Q: What does HISS give for regular Si-O bond near the a-HfO2/a-SiO2 interface (1.3 Å into the amorphous SiO2 from interface 1, total charge 0, reaction: Si-O + H2 → Si-H + H-O) (remark: one path at one site in one model; not checked against measurements)?
A: The initial-state energy relative to the isolated neutral site and gas-phase H2 is 0.07 eV and the TS energy referenced to the separated reactants, neutral site and gas-phase H2 is 4.22 eV.

Q: What does HISS give for regular Ga-O bond near the a-HfO2/a-InGa3Zn2O8 interface (1.6 Å into the amorphous InGa3Zn2O8 from interface 2, total charge 0, reaction: among the atoms of Ga-O + H2, a step that breaks Ga-O, In-O, In-O, Hf-O, Hf-H and H-H and forms In-H, O-Hf and O-H) (remark: one path at one site in one model; the reactants have a lower arrangement; not checked against measurements)?
A: The initial-state energy relative to the isolated neutral site and gas-phase H2 is 0.83 eV.

Q: What does r2SCAN+rVV10 give for an O vacancy near the interface of La-doped HfO2/SiO2 on Si(001) (0.2 Å into the amorphous HfO2 from interface 2, the first interface of SiO2 with HfO2, total charge 0, reaction: the O vacancy + H2 → 2 H on its cations) (remark: one path at one site in one model; the bonds that change differ from those named; not checked against measurements)?
A: The initial-state energy relative to the isolated neutral site and gas-phase H2 is 0.35 eV, the TS energy referenced to the separated reactants, neutral site and gas-phase H2 is 0.62 eV and the final-state energy on the reaction path, measured from the unreacted neutral site and isolated H2 is -0.03 eV.

Task: estimate the HSE result for a regular Al-O bond near the interface of amorphous Al2O3 on amorphous InGaZnO4 (0.8 Å into the amorphous Al2O3 from interface 2, total charge 0, reaction: Al-O + H2 → Al-H + H-O) (remark: one path at one site in one model; not checked against measurements).
Answer: initial-state energy relative to the isolated neutral site and gas-phase H2 0.77 eV and TS energy referenced to the separated reactants, neutral site and gas-phase H2 1.34 eV

Task: estimate the r2SCAN+rVV10 result for a-HfO2/a-In3GaZn2O8 interface with a nearby oxygen vacancy (6.3 Å into the amorphous In3GaZn2O8 from interface 2, total charge 0, reaction: the O vacancy + H2 → 2 H on its cations) (remark: one path at one site in one model; may include a change elsewhere in the stack; not checked against measurements).
Answer: initial-state energy relative to the isolated neutral site and gas-phase H2 0.23 eV, TS energy referenced to the separated reactants, neutral site and gas-phase H2 0.92 eV and final-state energy on the reaction path, measured from the unreacted neutral site and isolated H2 -0.09 eV

Task: estimate the r2SCAN+rVV10 result for regular Al-O bond near the a-HfO2/a-Al2O3 interface (0.3 Å into the amorphous Al2O3 from interface 2, total charge 0, reaction: among the atoms of Al-O + H2, a step that breaks H-H and forms Hf-H, Hf-H and O-H) (remark: one path at one site in one model; not checked against measurements).
Answer: initial-state energy relative to the isolated neutral site and gas-phase H2 0.45 eV and final-state energy on the reaction path, measured from the unreacted neutral site and isolated H2 1.44 eV

Task: estimate the HSE06+D3(BJ) result for V_S near the h-BN/1L-MoS2 interface (1.5 Å into the monolayer MoS2 from interface 1, total charge 0, reaction: the S vacancy + H2 → 2 H on its cations) (remark: one path at one site in one model; may include a change elsewhere in the stack; not checked against measurements).
Answer: initial-state energy relative to the isolated neutral site and gas-phase H2 0.29 eV and final-state energy on the reaction path, measured from the unreacted neutral site and isolated H2 -0.58 eV

Task: estimate the HSE result for a regular Si-O bond near the interface of SiO2 on the polar faces of GaN (1.3 Å into the amorphous SiO2 from interface 1, the Ga face, (0001), of GaN against SiO2, total charge 0, reaction: among the atoms of Si-O + H2, a step that breaks Ga-O and H-H and forms Ga-H and O-H) (remark: one path at one site in one model; not checked against measurements).
Answer: initial-state energy relative to the isolated neutral site and gas-phase H2 0.06 eV and final-state energy on the reaction path, measured from the unreacted neutral site and isolated H2 0.17 eV

Task: estimate the RPBE result for a regular C-C bond near the SiO2/4H-SiC interface (polar faces, model 4) (1.1 Å into the 4H-SiC from interface 1, the Si face, (0001), of 4H-SiC against SiO2, total charge 0, reaction: C-C + H2 → C-H + H-C) (remark: one path at one site in one model; not checked against measurements).
Answer: initial-state energy relative to the isolated neutral site and gas-phase H2 0.50 eV, TS energy referenced to the separated reactants, neutral site and gas-phase H2 3.83 eV and final-state energy on the reaction path, measured from the unreacted neutral site and isolated H2 0.46 eV

Q: What does r²SCAN give for a-Al2O3/a-InGaZn4O7 interface with a nearby oxygen vacancy (0.2 Å into the amorphous Al2O3 from interface 1, total charge 0, reaction: the O vacancy + H2 → 2 H on its cations) (remark: one path at one site in one model; not checked against measurements)?
A: The initial-state energy relative to the isolated neutral site and gas-phase H2 is 0.83 eV, the TS energy referenced to the separated reactants, neutral site and gas-phase H2 is 1.42 eV and the final-state energy on the reaction path, measured from the unreacted neutral site and isolated H2 is 0.00 eV.

Q: What does HISS give for an O vacancy near the interface of amorphous Al2O3 on amorphous InGa3Zn2O8 (0.3 Å into the amorphous InGa3Zn2O8 from interface 1, total charge 0, reaction: the O vacancy + H2 → 2 H on its cations) (remark: one path at one site in one model; not checked against measurements)?
A: The initial-state energy relative to the isolated neutral site and gas-phase H2 is 0.41 eV and the TS energy referenced to the separated reactants, neutral site and gas-phase H2 is 1.95 eV.

Task: estimate the r2SCAN+rVV10 result for a-HfO2/a-In2O3 interface with a nearby oxygen vacancy (0.6 Å into the amorphous In2O3 from interface 1, total charge 0, reaction: the O vacancy + H2 → 2 H on its cations) (remark: one path at one site in one model; not checked against measurements).
Answer: initial-state energy relative to the isolated neutral site and gas-phase H2 0.49 eV, TS energy referenced to the separated reactants, neutral site and gas-phase H2 1.61 eV and final-state energy on the reaction path, measured from the unreacted neutral site and isolated H2 0.60 eV

Task: estimate the r²SCAN result for a regular Hf-O bond near the interface of HfO2 on Si(001) (1.7 Å into the amorphous HfO2 from interface 1, the upper (001) face of Si against HfO2, total charge 0, reaction: among the atoms of Hf-O + H2, a step that breaks Si-O and H-H and forms Si-H, O-Hf and O-H) (remark: one path at one site in one model; an end point may not be fully relaxed; the path dips below its start; not checked against measurements).
Answer: initial-state energy relative to the isolated neutral site and gas-phase H2 0.29 eV

Task: estimate the r2SCAN+rVV10 result for a-La2O3/a-SiO2 interface with a nearby oxygen vacancy (0.5 Å into the amorphous La2O3 from interface 1, total charge 0, reaction: the O vacancy + H2 → 2 H on its cations) (remark: one path at one site in one model; not checked against measurements).
Answer: initial-state energy relative to the isolated neutral site and gas-phase H2 0.32 eV, TS energy referenced to the separated reactants, neutral site and gas-phase H2 0.45 eV and final-state energy on the reaction path, measured from the unreacted neutral site and isolated H2 -0.59 eV

Task: estimate the r²SCAN result for a-Al2O3/a-In3GaZn2O8 interface with a nearby oxygen vacancy (1.3 Å into the amorphous In3GaZn2O8 from interface 1, total charge 0, reaction: the O vacancy + H2 → 2 H on its cations) (remark: one path at one site in one model; not checked against measurements).
Answer: initial-state energy relative to the isolated neutral site and gas-phase H2 0.24 eV, TS energy referenced to the separated reactants, neutral site and gas-phase H2 0.85 eV and final-state energy on the reaction path, measured from the unreacted neutral site and isolated H2 -0.47 eV

Q: What does HSE give for a-HfO2/a-InGaZn4O7 interface with a nearby oxygen vacancy (0.9 Å into the amorphous InGaZn4O7 from interface 2, total charge 0, reaction: the O vacancy + H2 → 2 H on its cations) (remark: one path at one site in one model; an end point may not be fully relaxed; not checked against measurements)?
A: The initial-state energy relative to the isolated neutral site and gas-phase H2 is 0.77 eV and the final-state energy on the reaction path, measured from the unreacted neutral site and isolated H2 is 0.35 eV.

Task: estimate the r²SCAN result for an O vacancy near the interface of amorphous SiO2 on amorphous InGaZnO4 (0.1 Å into the amorphous SiO2 from interface 2, total charge 0, reaction: the O vacancy + H2 → 2 H on its cations) (remark: one path at one site in one model; not checked against measurements).
Answer: initial-state energy relative to the isolated neutral site and gas-phase H2 0.45 eV, TS energy referenced to the separated reactants, neutral site and gas-phase H2 1.80 eV and final-state energy on the reaction path, measured from the unreacted neutral site and isolated H2 -0.45 eV

Q: What does HISS give for an O vacancy close to the o-Hf0.5Zr0.5O2(100)/a-SiO2 heterointerface (0.7 Å into the orthorhombic Hf0.5Zr0.5O2 from interface 1, total charge 0, reaction: the O vacancy + H2 → 2 H on its cations) (remark: one path at one site in one model; the start was held apart, and is no minimum; the H2 is bound to the site; not checked against measurements)?
A: The initial-state energy relative to the isolated neutral site and gas-phase H2 is 0.81 eV.

Q: What does HSE give for a normal Si-Si bond in the near-interface region of SiO2 on (001)-oriented Si (model 2) (1.9 Å into the Si from interface 1, total charge 0, reaction: Si-Si + H2 → Si-H + H-Si) (remark: one path at one site in one model; not checked against measurements)?
A: The initial-state energy relative to the isolated neutral site and gas-phase H2 is 0.16 eV, the TS energy referenced to the separated reactants, neutral site and gas-phase H2 is 2.04 eV and the final-state energy on the reaction path, measured from the unreacted neutral site and isolated H2 is 0.03 eV.

Task: estimate the HISS result for an O vacancy near the interface of amorphous HfO2 on monolayer WSe2 (2.0 Å into the amorphous HfO2 from interface 1, total charge 0, reaction: the O vacancy + H2 → 2 H on its cations) (remark: one path at one site in one model; the start was held apart, and is no minimum; the H2 is bound to the site; not checked against measurements).
Answer: initial-state energy relative to the isolated neutral site and gas-phase H2 0.07 eV

Q: What does RPBE give for a regular Al-O bond near the interface of Al2O3 on cation-terminated In0.5Ga0.5As(001) (1.3 Å into the amorphous Al2O3 from interface 1, the upper cation-terminated (001) face of In0.5Ga0.5As against Al2O3, total charge 0, reaction: among the atoms of Al-O + H2, a step that breaks Ga-O, O-Al, O-Al and H-H and forms Ga-H, In-O and O-H) (remark: one path at one site in one model; the start differs between HSE06 and r2SCAN; not checked against measurements)?
A: The initial-state energy relative to the isolated neutral site and gas-phase H2 is 0.87 eV.

Q: What does RPBE give for an O vacancy near the interface of amorphous Al2O3 on bixbyite In2O3(001) (2.4 Å into the bixbyite In2O3 from interface 1, total charge 0, reaction: the O vacancy + H2 → 2 H on its cations) (remark: one path at one site in one model; not checked against measurements)?
A: The initial-state energy relative to the isolated neutral site and gas-phase H2 is 2.15 eV and the TS energy referenced to the separated reactants, neutral site and gas-phase H2 is 2.63 eV.

Task: estimate the HISS result for a regular Al-O bond near the interface of Al2O3 on Al0.25Ga0.75N(0001) (1.6 Å into the amorphous Al2O3 from interface 1, the Ga face, (0001), of Al0.25Ga0.75N against Al2O3, total charge 0, reaction: Al-O + H2 → Al-H + H-O) (remark: one path at one site in one model; not checked against measurements).
Answer: initial-state energy relative to the isolated neutral site and gas-phase H2 1.78 eV, TS energy referenced to the separated reactants, neutral site and gas-phase H2 2.11 eV and final-state energy on the reaction path, measured from the unreacted neutral site and isolated H2 2.05 eV

Q: What does r2SCAN+rVV10 give for a regular Si-Si bond near the interface of SiO2 on relaxed Si0.25Ge0.75(001) (0.7 Å into the Si0.25Ge0.75 from interface 2, total charge 0, reaction: Si-Si + H2 → Si-H + H-Si) (remark: one path at one site in one model; not checked against measurements)?
A: The initial-state energy relative to the isolated neutral site and gas-phase H2 is 1.30 eV and the final-state energy on the reaction path, measured from the unreacted neutral site and isolated H2 is 0.92 eV.

Q: What does r2SCAN+rVV10 give for a regular Al-Sn bond near the interface of amorphous Al2O3 on SnO(001) (0.7 Å into the SnO from interface 1, total charge 0, reaction: Al-Sn + H2 → Al-H + H-Sn) (remark: one path at one site in one model; the reactants have a lower arrangement; not checked against measurements)?
A: The initial-state energy relative to the isolated neutral site and gas-phase H2 is -0.05 eV.

Task: estimate the r2SCAN+rVV10 result for an S vacancy near the interface of an amorphous Al2O3 layer on a MoS2 monolayer (1.5 Å into the monolayer MoS2 from interface 1, total charge 0, reaction: the S vacancy + H2 → 2 H on its cations) (remark: one path at one site in one model; not checked against measurements).
Answer: initial-state energy relative to the isolated neutral site and gas-phase H2 0.01 eV and final-state energy on the reaction path, measured from the unreacted neutral site and isolated H2 -0.25 eV

Task: estimate the HSE result for non-defect Si–Si bond near the interface of Si(001) covered by Si4O5N2 (1.0 Å into the Si from interface 1, total charge 0, reaction: Si-Si + H2 → Si-H + H-Si) (remark: one path at one site in one model; not checked against measurements).
Answer: initial-state energy relative to the isolated neutral site and gas-phase H2 0.01 eV, TS energy referenced to the separated reactants, neutral site and gas-phase H2 2.22 eV and final-state energy on the reaction path, measured from the unreacted neutral site and isolated H2 0.48 eV

Q: What does RPBE give for a regular Si-N bond near the interface of Si3N4 on the polar faces of GaN (1.1 Å into the amorphous Si3N4 from interface 2, the N face, (000-1), of GaN against Si3N4, total charge 0, reaction: Si-N + H2 → Si-H + H-N) (remark: one path at one site in one model; the bonds that change differ from those named; not checked against measurements)?
A: The initial-state energy relative to the isolated neutral site and gas-phase H2 is 0.51 eV, the TS energy referenced to the separated reactants, neutral site and gas-phase H2 is 3.05 eV and the final-state energy on the reaction path, measured from the unreacted neutral site and isolated H2 is 0.93 eV.

Task: estimate the r²SCAN result for a regular Al-O bond near the interface of orthorhombic Hf0.5Zr0.5O2(100) on amorphous Al2O3 (1.1 Å into the amorphous Al2O3 from interface 1, total charge 0, reaction: Al-O + H2 → Al-H + H-O) (remark: one path at one site in one model; an end point may not be fully relaxed; not checked against measurements).
Answer: initial-state energy relative to the isolated neutral site and gas-phase H2 1.90 eV, TS energy referenced to the separated reactants, neutral site and gas-phase H2 2.61 eV and final-state energy on the reaction path, measured from the unreacted neutral site and isolated H2 2.22 eV

Task: estimate the HISS result for a regular Si-O bond near the interface of SiO2 on Si0.5Ge0.5(001) strained to Si (0.6 Å into the Si0.5Ge0.5 from interface 1, total charge 0, reaction: Si-O + H2 → Si-H + H-O) (remark: one path at one site in one model; the reactants have a lower arrangement; not checked against measurements).
Answer: initial-state energy relative to the isolated neutral site and gas-phase H2 0.28 eV

Task: estimate the r2SCAN+rVV10 result for a regular Al-O bond near the interface of Al2O3 on Ga-terminated GaAs(001) (1.2 Å into the amorphous Al2O3 from interface 1, the upper cation-terminated (001) face of GaAs against Al2O3, total charge 0, reaction: Al-O + H2 → Al-H + H-O) (remark: one path at one site in one model; not checked against measurements).
Answer: initial-state energy relative to the isolated neutral site and gas-phase H2 0.48 eV, TS energy referenced to the separated reactants, neutral site and gas-phase H2 1.26 eV and final-state energy on the reaction path, measured from the unreacted neutral site and isolated H2 1.01 eV

Task: estimate the r2SCAN+rVV10 result for a regular Si-N bond near the interface of Si3N4 on Si(001) (0.5 Å into the Si from interface 1, total charge 0, reaction: Si-N + H2 → Si-H + H-N) (remark: one path at one site in one model; not checked against measurements).
Answer: initial-state energy relative to the isolated neutral site and gas-phase H2 0.07 eV, TS energy referenced to the separated reactants, neutral site and gas-phase H2 1.56 eV and final-state energy on the reaction path, measured from the unreacted neutral site and isolated H2 0.07 eV